Simulation summary

ZrO2 in the monoclinic P21/c phase, La substituting on 6.25% of cation sites and F on 3.12% of anion sites, zero external stress, random alloy modelled by one Zr30La2O62F2 SQS / LDA / mean static permittivity (at fixed strain) 19.8 / lowest principal static permittivity (at fixed strain) 16.5 / middle principal static permittivity (at fixed strain) 20.3 / highest principal static permittivity (at fixed strain) 22.4
gaseous AlHCl2 / PBE0-D3(BJ) / dipole moment 1.05 D / HOMO energy -9.34 eV / calculated HOMO-LUMO gap 7.85 eV / zero-point energy 25.9 kJ/mol / standard entropy at 298 K 289 J/(mol K)
clean (0001) surface of cobalt, C atom (bonded to 2 O and C) of intact adsorbed acetic acid, surface concentration Γ = 1.19 nm⁻² / r²SCAN+rVV10 / shortest bond length C-O 1.25 Å / longest bond length C-O 1.30 Å / bond length C-C 1.48 Å / height above the adsorbate-free surface's top heavy atom 2.9 Å
AlMe3 adsorbed on bare anatase TiO2(101), adsorbed as the whole molecule, 0.86 per square nanometre / RPBE-D3//r²SCAN+rVV10 (remark: not checked against measurements; counts from the monomer, though the vapour can be largely dimers) / adsorption energy (negative if bound) -1.37 eV
reaction Ti(N(CH3)2)3Cp(NH)* → Ti(N(CH3)2)2Cp(NH)* + N(CH3)2* on N/Ti-terminated TiN(100) / rev-vdW-DF2 (remark: this method missed its lab check) / activation barrier from the adsorbed reactant 0.02 eV
decomposition of adsorbed CHCHCH to adsorbed C2H2 and adsorbed CH on the Ni(111) surface / optB88-vdW//rev-vdW-DF2 (remark: the same calculation in rev-vdW-DF2 missed its lab check; the saddle has no imaginary mode on a rigid slab; the barrier may be too low, as DFT didn't follow the whole path) / activation barrier from the adsorbed reactant 0.83 eV
O interstitial in 2:3:1 (In:Ga:Zn) amorphous In-Ga-Zn oxide, at a site where it rests at charge 0 as a peroxide ion, with O bonded to Ga at 2.06 Å, Ga at 2.24 Å, In at 2.28 Å, and O bonded to In at 2.19 Å, In at 2.45 Å / HSE06 (remark: a learned potential made the glass; not checked against measurements, and a related check on crystals missed; one site in one model) / transition level above valence band (0/-2) 2.00 eV
H/Si0.5Ge0.5(100)-(2×1) with two H per dimer (one on each atom), band of the Ge-H stretch of GeH bonded to Ge and two Si (one mode per cell) at the reacting site after the step Si-H* + MoO2Cl2 → Si-MoO2Cl* + HCl, cell area 1.2 nm² / r²SCAN+rVV10 (remark: one random arrangement of the alloy; the product may have lower forms) / mean length of the stretching bonds 1.534 Å / Cartesian force constant between the bond's two atoms (along the bond) 15.5 eV/Å²
added Ru atom in a-Si4O5N2, +1 charge state, average over supercells / PBEsol on r²SCAN geometries (remark: not checked against measurements; a learned potential made the glass) / barrier to migrate 10 Å from its lowest site 2.35 eV
dissociative electron capture by RhO to give Rh + O⁻ in the gas phase / CCSD(T)//ωB97X-D3(BJ) (remark: not checked against measurements; some of this molecule's thresholds have a large triples correction; a ground state's spin is unsure; an atom's spin-orbit lowering may be too small) / thermochemical threshold energy at 0 K 2.72 eV
aminated monoclinic HfO2(001) with 3.8 × 10¹⁴ cm⁻² bridging NH2 and 3.8 × 10¹⁴ cm⁻² bridging OH, C atom (in C2H3O2; bonded to 3 H and C) of reacted acetic acid (split into C2H3O2 (on Hf) and H (on N)), surface concentration Γ = 0.95 nm⁻² / r²SCAN ΔSCF on r²SCAN+rVV10 geometries (remark: its lab check passed, but had no case like this; the surface is metastable, as it has a lower form; other products may be lower) / core-level C 1s binding energy (from the vacuum level of the adsorbate-free surface, calibrated to one measured line) 289.69 eV
GaAs in F-43m, S_As at the Ga core of the 30° Shockley partial dislocation, Burgers vector 1/6⟨112⟩, line along ⟨110⟩, glide plane (111), core structure: glide set, with its core atoms paired along the line, one defect per 16.0 Å of line / dielectric-dependent r²SCAN hybrid on r²SCAN geometries (remark: the same calculation in r2SCAN missed its lab check in Si; includes the potential of a charged line, which depends on the cell) / binding energy to the dislocation (positive if they attract, charge +1) 0.46 eV
a-InGaZnO (In:Ga:Zn = 1:1:2), O atom (bonded to 1 Ga and 3 Zn; 3.74 Å from the defect) at an O vacancy holding one H (charge +1; as H on metal; the missing O was bonded to 1 In, 1 Ga and 2 Zn; nearest metals Zn at 1.6 Å, In at 2.0 Å, Ga at 2.5 Å, Zn at 3.1 Å and Zn at 3.3 Å) / r2SCAN (remark: such values missed their lab check; a learned potential made the glass; includes a lasting rearrangement of the glass) / quadrupole coupling C_Q of ¹⁷O -4.15 MHz / field-gradient asymmetry η 0.26
iridium-doped penta-PdSe2 monolayer, iridium on the palladium site, free-standing / rev-vdW-DF2 (remark: not checked against measurements) / formation energy when neutral (from fcc Ir and fcc Pd) 1.46 eV
single gas-phase pair of neutral K and V atoms, unrestricted formalism, lowest electronic state obtained / scalar-relativistic CCSD(T) (remark: less sure, as one determinant describes the pair poorly; unlike r2SCAN's) / net number of unpaired spins (2 Å apart) 4 / net number of unpaired spins (2.2 Å apart) 4
β-Si3N4(0001) with 6.0 NH2 and 6.0 NH per nm², etch step (*N)2(*NH)GeF + HCl(g) → (*N)2GeClF···*NH2 (HCl adding across the Ge-N back bond (to *NH); Ge in place of the reacting Si atom), 1.50 nm² cell / transition-state theory on rev-vdW-DF2//r²SCAN+rVV10 (remark: r2SCAN+rVV10 missed its lab check on barriers; a higher saddle may lie on the way) / log10 of the rate of crossing the barrier in s⁻¹ (from the gas at 1 Torr, per free site, 250 °C) 0.0 / log10 of the rate of crossing the barrier in s⁻¹ (from the gas at 1 Torr, per free site, 600 °C) 1.1